Li2Ge2O5 (lithium digermanate) [Ccc2, no. 37] by WC -> calculated energy band gap 3.51 eV